DFT results

1. Pt7Pd in Fm-3m: HSE lowest optical phonon at the zone centre (negative if imaginary) 96.71 cm⁻¹
2. PtCa₂Se in P4/mmm: r²SCAN (remark: doubtful: two programs disagree under PBEsol) mean electron mass 0.18 electron masses
3. RhIrBaO₆ in P312: PBEsol+SOC density of states within about 0.2 eV of the Fermi level 0.530 states/eV per atom
4. Y2Ag3 in I4/mmm, on the lattice of Sc2Ag3: SevenNet-0 (machine-learned potential) (remark: without LO-TO splitting) top optical phonon 193 cm⁻¹